Q: What does optB86b-vdW give for SnS3 (P2_1/m)?
A: The formation energy from the elements is -0.23 eV atom⁻¹.

Q: What does an optimally tuned hybrid with spin-orbit coupling give for tungsten diselenide (P6_3/mmc)?
A: The calculated band gap E_g is 1.01 eV.
Experimentally, it has a band gap of 1.2 eV (indirect).